{"formula": "orthorhombic BaAg2SnSe4", "sg": "I222", "case": "H_i defect", "xc": "r2SCAN+rVV10 with HSE06 band edges", "charge-state transition level (0/−) referenced to the VBM [eV]": 0.03, "charge-state transition level (0/−) under the CBM [eV]": 0.83}
{"formula": "Bi5Ru2O12", "sg": "C2/m", "case": "neutral Bi vacancy, site 4i at 0.31 0 0.15, Bi-rich", "xc": "r²SCAN", "ΔEf without atomic relaxation [eV]": 6.51, "change in net magnetic moment [Bohr magnetons]": 0.8}
{"formula": "silicon-I", "case": "F_i defect", "xc": "HSE06", "charge-state transition level (+/−) referenced to the VBM [eV]": 0.80, "charge-state transition level (+/−) under the CBM [eV]": 0.34}
{"formula": "Ta2Mo2C3", "sg": "C2/m", "case": "(201) surface, ending in Mo over C", "xc": "r²SCAN", "surface formation energy [J/m2]": 2.12}
{"formula": "monoclinic In2Ta3Cl9", "sg": "C2/m", "xc": "r2SCAN+rVV10", "convex hull distance ΔE_hull [meV atom⁻¹]": 0.0, "cohesive energy [eV per atom]": 4.43, "ρ_calc [g/cm³]": 5.24, "SOC-corrected formation energy [eV per atom]": -1.417}
{"formula": "orthorhombic SrMgGe", "sg": "Pnma", "case": "Li_Mg defect", "xc": "r2SCAN with HSE06 band edges", "charge-state transition level (0/−) referenced to the VBM [eV]": 0.01, "charge-state transition level (0/−) under the CBM [eV]": 0.38}
{"formula": "Ba3SrS4", "sg": "P4/mmm", "case": "(001) surface, ending in SrS over BaS and, on the other side, ending in BaS over BaS and BaS", "xc": "r2SCAN+rVV10", "average surface energy [J/m2]": 0.53, "energy of filled surface states above the top of the valence band [eV]": 0.17, "mean tensile surface stress averaged over in-plane directions [N/m]": 0.8}
{"formula": "rhombohedral CoSc7Cl12", "sg": "R-3", "xc": "r²SCAN", "shortest Co–Sc distance [angstrom]": 2.38, "shortest Sc–Cl distance [angstrom]": 2.51}